Computed values

Lu4Co3Al16 (P4/mmm) was studied in PBE, where its length of lattice vector a equals 5.975 angstrom and its cell length c equals 11.05 angstrom.